Simulation summary

- CoRhRu [I4mm]: HISS calculated energy band gap 0.00 eV
- (100)-oriented O5PbTi2 surface [Pmmn], 5.6 Å film: HSE06 calculated energy band gap 4.07 eV
- (100)-oriented CaIn7Pd2 surface [I4/mmm], 6.9 Å film: HSE12 calculated energy band gap 0.00 eV
- (10-10)-oriented Au2CaIn surface [P6_3/mmc], 8.1 Å film: PBEsol calculated energy band gap 0.00 eV
- (110)-oriented AsTa3 surface [I-4], 14.5 Å film: r²SCAN+SOC calculated energy band gap 0.00 eV
- Hf2CN4 [P-3m1], (11-20) surface, 7.0 Å film: HSE06 calculated energy band gap 3.11 eV
- Zn2GaPN4 [I-4], (100) surface, 8.9 Å film: HSE06 calculated energy band gap 1.81 eV
- Cu3Zn [Pm-3m], (111) surface, 4.2 Å film: HSE06 calculated energy band gap 0.00 eV
- (11-20)-oriented As2TiZr surface [R3m], 3.7 Å film: r2SCAN calculated energy band gap 0.00 eV
- Nb2WMo4 [Fmm2], (100) surface, 7.9 Å film: r2SCAN calculated energy band gap 0.00 eV
- (010)-oriented Al5Fe6Mn surface [Cmmm], 18.0 Å film: PBEsol calculated energy band gap 0.00 eV
- (110)-oriented Fe2PdPt surface [P4/mmm], 7.6 Å film: HSE06 calculated energy band gap 0.00 eV
- Pb5STe4 [R-3m], (11-20) surface, 9.0 Å film: HSEsol calculated energy band gap 1.49 eV
- Hf2Ni4ZnGa, (10-10) film, about 10 Å thick: MS-B86bl calculated energy band gap 0.00 eV
- HfO8Zr3 [Pm]: HSE06 calculated energy band gap 4.46 eV
- CdInPS [R3m], (11-20) surface, 6.2 Å film: HSE03 calculated energy band gap 2.02 eV
- S2Zr [R-3m], nanosheet, 5 layers: LDA calculated energy band gap 0.91 eV; vs measured: bulk S2Zr (P-3m1): band gap 1.82 eV
- (010)-oriented Rh2Y2Zn surface [Immm], 5.8 Å film: r2SCAN calculated energy band gap 0.00 eV
- BaCoO2 [P3_121]: HSE06 calculated energy band gap 2.16 eV
- Sc3BiSeS5 [P21/m]: r²SCANh calculated energy band gap 2.34 eV
- (010)-oriented Ba2O2RuSe2 surface [C2/m], 6.0 Å film: HSE06 calculated energy band gap 0.00 eV
- (100)-oriented AlGa4N3P2 surface [C2], 3.8 Å film: HSE06 calculated energy band gap 0.43 eV
- (11-20)-oriented AlIn4N3P2 surface [R3m], 7.3 Å film: HISS+SOC calculated energy band gap 1.69 eV
- HfSi3Ta4 [I4/mcm]: PBEsol calculated energy band gap 0.00 eV